Computed values

CdZn6S7 (R3m) | PBE0 | atomic volume: 21 A^3/atom
NiAs-type AlP, pressurized to 4 GPa | HSE | computed band gap: 0.0 eV [experiment: AlP (zincblende, F-43m) at ambient pressure: band gap = 2.45 eV (298 K, indirect)]
BeZnSn2N4 (I-4) | r²SCAN | CBM effective mass: 0.13 m₀
AuCuSb2Se4 (I-4) | r²SCAN | CBM effective mass: 0.60 m₀